Calculated properties

Cl3KNa2 in Immm was studied in DFT (PBEsol), where its formation energy per atom equals -1.9 eV per atom. Within HSEsol, wurtzite ZnSe in P63mc is found to have a calculated band gap Eg of 2.4 eV. As measured, it has a band gap of 2.8 eV (wurtzite, 300 K, direct). Al substituting for Ge in Si2GeO6 in C2 (1 in 4) was studied in r2SCAN meta-GGA, where its substitution energy equals -1.1 eV. A (10-11)-oriented surface of Au2In3Sn in R-3m (8.0 Å thick film) was studied in vdW-DF-C09 (remark: doubtful), where its average DOS within approximately ±0.2 eV of the Fermi level equals 0.396 states/eV per atom. Within DFT-LDA, a (100)-oriented surface of O4SiTi in Cmmm (12.5 Å thick film) is found to have a VBM depth below vacuum of 7.9 eV. Within DFT (PBE), a (010)-oriented surface of Al2Ge2SrZr in Imm2 (6.4 Å thick film) is found to have an average DOS within approximately ±0.2 eV of the Fermi level of 0.717 states/eV per atom. A (11-20)-oriented surface of As2Ga2InSb in P3m1 (4.3 Å thick film) was studied in PBE+D3, where its E_vac − E_CBM equals 3.8 eV. A 2D form of MoReS4 in Pmmn (1L) was studied in r2SCAN meta-GGA (remark: doubtful: it includes the strain energy of another functional's geometry), where its formation energy per atom equals -0.7 eV per atom. Within PET-OMAD-S+D3(BJ) (machine-learned potential), a 2D form of STeW in P-3m1 (1L) is found to have an energy of cleavage of 0.9 J m⁻². A (110)-oriented surface of cubic AsB (10.2 Å thick film) was studied in DFT-LDA, where its E_vac − E_CBM equals 4.8 eV. ordered Ga0.6Al0.4P in Cm was studied in BLYP, where its calculated band gap Eg equals 1.7 eV. Ge2W in I4/mmm was studied in DFT (PBEsol), where its average DOS within approximately ±0.4 eV of the Fermi level equals 0.269 states/eV per atom. Arsenic on the sulfur site (next to 3 Mo) in MoS2TaTe2 in P3m1 (site fraction 1/8) was studied in r2SCAN+rVV10 (remark: doubtful: the cell may not be fully relaxed), where its average DOS within approximately ±0.4 eV of the Fermi level equals 0.487 states/eV per atom. A neutral germanium vacancy (next to 1 Ge and 3 Si) in ordered Si0.5Ge0.5 in R3m (+2.4% equibiaxial strain in (0001) ∥ cubic {111}, supercell size: 32 atoms) was studied in r2SCAN meta-GGA, where its calculated HOMO-LUMO gap equals 0.000 eV. Within DFT (PBE), zinc on the lithium site (site 2 of 2) in GeLi4S6Si in Cm (site fraction 1/12) is found to have a cell parameter a of 6.771 Å, a unit cell dimension b of 11.63 Å, a lattice parameter c of 6.295 Å, an avg. dopant–NN distance (4 neighbors) of 2.379 Å and a change in average atomic volume of 0.464 %. Within DFT-LDA, a (111)-oriented surface of fluorite-type Al2Au (10.4 Å thick film) is found to have an E_vac − EF of 4.4 eV. Zn substituting for Al in Ga3AlSb2As2 in P-4m2 (1 in 4) was studied in MACE-MPA-0 (machine-learned potential), where its substitution energy equals 0.2 eV. Within PET-MAD-S 1.6 (machine-learned potential), Cu2Se2Tl in I4/mmm is found to have a volume per atom of 21 Å3/atom. Within PBE+D3(BJ), Mo3S6Se2Ti in Cm is found to have a mean interlayer distance of 5.870 Å. CoNiCu2 in Pmmm was studied in DFT-LDA, where its average DOS within approximately ±0.2 eV of the Fermi level equals 1.257 states/eV per atom, its mean magnitude of the group velocity on the Fermi surface equals 2.373 10⁵ m/s, its spin polarization P close to the Fermi level equals -64.73 % and its maximum spin magnetic moment on a single atom equals 1.523 μB. Copper on the zinc site in Mg2O3Zn in C2/c (site fraction 1/6) was studied in PBE+U+D3, where its net spin magnetic moment per cell equals 1 μB and its maximum spin magnetic moment on a single atom equals 0.678 μB. The (100) surface of CdZn2S2Se in Imm2 (8.0 Å film) was studied in revPBE, where its E_vac − E_CBM equals 3.5 eV. C6Ti5W in C2/m was studied in DFT-LDA, where its volume per atom equals 10 Å3/atom. Aluminum on the zinc site (site 2 of 3) in Cd2MgO6Zn3 in P3m1 (site fraction 1/9) was studied in DFT (PBE), where its cell parameter a equals 3.379 Å, its lattice parameter c equals 16.60 Å, its avg. dopant–NN distance (4 neighbors) equals 1.827 Å and its change in average atomic volume equals -0.993 %.